Computed values

Within r2SCAN+rVV10, the reaction B-N + HF → B-F + H-N of one molecule with one B-N bond in H-containing amorphous SiBCN (8 at.% H, simulated as Si28B24N54C8H10) (at one 1.51 Å bond picked as typical, with the attacked B bonded to 2 N and 1 C, and the leaving N to 1 B and 2 Si at angles of 124° and 140° to the bond, at the transition state) (remark: the glass is a bond-switching model; the attacked bond doesn't fully break) is found to have an imag. freq. (rest of host fixed) of 765 cm⁻¹, a distance between the attacked B and the leaving N of 1.62 Å, a B···F separation of the attacked centre and the guest molecule's F of 1.87 Å, a distance between the F of the molecule and the transferred H of 1.13 Å and a distance between the leaving N and the transferred H of 1.31 Å.
The reaction Si-C + H2 → Si-H + H-C of one molecule with one Si-C bond in H-containing amorphous SiOCN (11 at.% H, simulated as Si40O40N18C10H14) (at one 1.93 Å bond picked as typical, with the attacked Si bonded to 1 O, 1 N and 2 C, and the leaving C to 4 Si at angles of 102°, 107° and 113° to the bond, at the transition state) was studied in r2SCAN+rVV10 (remark: the glass is a bond-switching model; other bonds change too), where its imag. freq. (rest of host fixed) equals 1044 cm⁻¹, its distance between the attacked Si and the leaving C equals 2.27 Å, its distance from the molecule-derived attacking H to the attacked Si site equals 1.61 Å, its attacking hydrogen–transferred hydrogen separation equals 1.06 Å and its distance between the leaving C and the transferred H equals 1.38 Å.
The reaction Si-Si + HF → Si-F + H-Si of one molecule with one Si-Si bond in amorphous SiO_x network with stoichiometry x = 1.75 (represented by Si40O70) (at one 2.32 Å bond picked as typical, with the attacked Si bonded to 3 O and 1 Si, and the leaving Si to 3 O and 1 Si at angles of 104°, 114° and 115° to the bond, at the transition state) was studied in r2SCAN+rVV10 (remark: the glass is a bond-switching model; other bonds change too), where its imag. freq. (rest of host fixed) equals 930 cm⁻¹, its distance between the attacked and leaving Si atoms equals 2.58 Å, its Si···F separation of the attacked centre and the guest molecule's F equals 2.01 Å, its distance between the F of the molecule and the transferred H equals 1.23 Å and its distance between the leaving Si and the transferred H equals 1.76 Å.
The reaction Si-CH3 + HCl → Si-Cl + CH4 of one molecule with one Si-CH3 bond in amorphous carbon-doped silicon oxide (SiCOH) with a methyl/Si molar ratio of two thirds (represented by Si27C18O45H54) (TS at a single typical site (before reaction: bond length 1.84 Å, Si under attack with 3 O and 1 C neighbors, departing C with 3 H and 1 Si at 111°, 111° and 111° to the bond)) was studied in r2SCAN+rVV10 (remark: the glass is a bond-switching model), where its imag. freq. (rest of host fixed) equals 335 cm⁻¹, its distance between the attacked Si and the leaving C equals 2.18 Å, its Si···Cl separation of the attacked centre and the guest molecule's Cl equals 2.60 Å, its distance between the Cl of the molecule and the transferred H equals 1.80 Å and its distance between the leaving C and the transferred H equals 1.22 Å.
The reaction Ti-O + H2O → Ti-OH + H-O of one molecule with one Ti-O bond in SrTiO3 with an amorphous structure (at one 1.83 Å bond picked as typical, with the attacked Ti bonded to 5 O, and the leaving O to 2 Ti and 2 Sr at angles of 90°, 94° and 129° to the bond, at the transition state) was studied in r2SCAN+rVV10 (remark: a learned potential made the glass; other bonds change too; the attacked bond doesn't fully break), where its imag. freq. (rest of host fixed) equals 241 cm⁻¹, its distance between the attacked Ti and the leaving O equals 2.01 Å, its Ti···O separation of the attacked centre and the guest molecule's O equals 2.33 Å, its distance between the O of the molecule and the transferred H equals 1.10 Å and its distance between the leaving O and the transferred H equals 1.35 Å.
Within r2SCAN+rVV10, the reaction Si-CH3 + H2O → Si-OH + CH4 of one molecule with one Si-CH3 bond in non-crystalline SiC hydrogenated to 42 at.% H (cell formula Si40C44H60) (at one 1.88 Å bond picked as typical, with the attacked Si bonded to 1 H and 3 C, and the leaving C to 3 H and 1 Si at angles of 109°, 111° and 115° to the bond, at the transition state) (remark: the glass is a bond-switching model) is found to have an imag. freq. (rest of host fixed) of 1017 cm⁻¹, a distance between the attacked Si and the leaving C of 2.21 Å, a Si···O separation of the attacked centre and the guest molecule's O of 1.97 Å, a distance between the O of the molecule and the transferred H of 1.12 Å and a distance between the leaving C and the transferred H of 1.42 Å.
Within r2SCAN+rVV10, the reaction Si-CH3 + HCl → Si-Cl + CH4 of one molecule with one Si-CH3 bond in organosilicate glass (SiCOH) with one methyl group to each Si (modelled as Si22C22O33H66) (at one 1.84 Å bond picked as typical, with the attacked Si bonded to 3 O and 1 C, and the leaving C to 3 H and 1 Si at angles of 111°, 111° and 111° to the bond, at the transition state) (remark: the glass is a bond-switching model) is found to have an imag. freq. (rest of host fixed) of 239 cm⁻¹, a distance between the attacked Si and the leaving C of 2.23 Å, a Si···Cl separation of the attacked centre and the guest molecule's Cl of 2.78 Å, a distance between the Cl of the molecule and the transferred H of 1.89 Å and a distance between the leaving C and the transferred H of 1.20 Å.
The reaction P-O + H2 → P-H + H-O of one molecule with one P-O bond in phosphosilicate glass (PSG) with P:Si = 1:8 (Si32P4O74 model) (at one 1.58 Å bond picked for a low product, with the attacked P bonded to 4 O, and the leaving O to 1 P and 1 Si at an angle of 147° to the bond, at the transition state) was studied in r2SCAN+rVV10 (remark: the glass is a bond-switching model; the highest of 2 saddles; the H passes by way of another atom; a higher saddle may lie on the way), where its imag. freq. (rest of host fixed) equals 1518 cm⁻¹, its distance between the attacked P and the leaving O equals 1.58 Å, its distance from the molecule-derived attacking H to the attacked P site equals 1.79 Å, its attacking hydrogen–transferred hydrogen separation equals 1.06 Å and its distance between the leaving O and the transferred H equals 2.60 Å.
The reaction Si-O + H2O → Si-OH + H-O of one molecule with one Si-O bond in Si42C10O64 model of amorphous silicon oxycarbide containing 9 at.% carbon and no hydrogen (at the saddle point for breaking one 1.67 Å bond between the attacked Si (bonded to 4 O) and the leaving O (bonded to 2 Si, bond angle 133°), selected for its low transition state) was studied in r2SCAN+rVV10 (remark: the glass is a bond-switching model), where its imag. freq. (rest of host fixed) equals 771 cm⁻¹, its distance between the attacked Si and the leaving O equals 2.03 Å, its Si···O separation of the attacked centre and the guest molecule's O equals 1.78 Å, its distance between the O of the molecule and the transferred H equals 1.13 Å and its distance between the leaving O and the transferred H equals 1.31 Å.
Within r2SCAN+rVV10, the reaction Si-CH3 + H2O → Si-OH + CH4 of one molecule with one Si-CH3 bond in OSG (SiCOH) with one methyl group per three Si atoms (modeled as Si30C10O55H30) (at one 1.83 Å bond picked as typical, with the attacked Si bonded to O at 1.61, O at 1.63, O at 1.65 and C at 1.83 Å, and the leaving C to 3 H and 1 Si at angles of 110°, 111° and 112° to the bond, at the transition state) (remark: the glass is a bond-switching model) is found to have an imag. freq. (rest of host fixed) of 981 cm⁻¹, a distance between the attacked Si and the leaving C of 2.13 Å, a Si···O separation of the attacked centre and the guest molecule's O of 1.85 Å, a distance between the O of the molecule and the transferred H of 1.29 Å and a distance between the leaving C and the transferred H of 1.31 Å.
The reaction Ca-O + H2O → Ca-OH + H-O of one molecule with one Ca-O bond in CaMgSi2O6 with an amorphous structure (at one 2.24 Å bond picked for a low transition state, with the attacked Ca bonded to 5 O, and the leaving O to 1 Si, 1 Mg and 1 Ca at angles of 99° and 107° to the bond, at the transition state) was studied in r2SCAN+rVV10 (remark: a learned potential made the glass; other bonds change too; the attacked bond doesn't fully break), where its imag. freq. (rest of host fixed) equals 464 cm⁻¹, its distance between the attacked Ca and the leaving O equals 2.43 Å, its Ca···O separation of the attacked centre and the guest molecule's O equals 2.28 Å, its distance between the O of the molecule and the transferred H equals 1.38 Å and its distance between the leaving O and the transferred H equals 1.11 Å.
Within r2SCAN+rVV10, the reaction Si-H + CH3OH → Si-OCH3 + H2 of one molecule with one Si-H bond in hydrogenated amorphous silicon carbonitride (a-SiCN:H, 39 at.% H, Si36N22C28H54 cell) (at one 1.49 Å bond picked for a low transition state, with the attacked Si bonded to 1 H, 2 N and 1 C, and the leaving H to 1 Si, at the transition state) (remark: the glass is a bond-switching model; other bonds change too) is found to have an imag. freq. (rest of host fixed) of 106 cm⁻¹, a distance between the attacked Si and the leaving H of 2.17 Å, a Si···O separation of the attacked centre and the guest molecule's O of 2.64 Å, a distance between the O of the molecule and the transferred H of 1.93 Å and a d(H_leaving–H_transferred) of 0.77 Å.